Compound  Symmetry  Theory  Shear modulus [GPa]  Young's modulus [GPa]
Nd$_{3}$AsTe$_{3}$  #214  r2SCAN+rVV10  28  68
Cs$_{2}$TeSe$_{2}$  #36  r2SCAN+rVV10  10  24
CuTi$_{8}$N$_{4}$S$_{8}$  #166  r2SCAN  56  142
SiTeS  #14  r2SCAN+D4  11  26
Nb15MnC16  Im-3m  PBEsol  202  498
Pt$_{4}$Si$_{7}$  #227  PBEsol  25  73
CsPaAs$_{2}$  #166  r2SCAN+rVV10  23  60
Zr$_{2}$CO  #194  r2SCAN  114  289
Ti$_{16}$O$_{31}$  #44  r2SCAN  56  152
Cr$_{2}$WMo$_{2}$O$_{12}$  #60  r2SCAN  35  84
TaZn$_{2}$Ga  #123  r2SCAN  90  225
LiTlMgZnS$_{4}$  #82  r2SCAN+rVV10  20  54
double perovskite LiLa$_{2}$NbO$_{6}$  -  r2SCAN  57  144
NaBaSnTaO$_{6}$  #129  r2SCAN  104  261
germanium monosulfide (GeS)  #198  r2SCAN+rVV10  13  34
V$_{3}$B$_{4}$S  #187  r2SCAN  209  493